Simulation summary

| Formula | Symmetry | Functional | Imaginary dielectric function ε2 (interband only) at 3 eV | Imaginary dielectric function ε2 (interband only) at 5 eV |
|---|---|---|---|---|
| CaRu2Ga3 | P6/mmm | r²SCAN | 7.8 | 6.6 |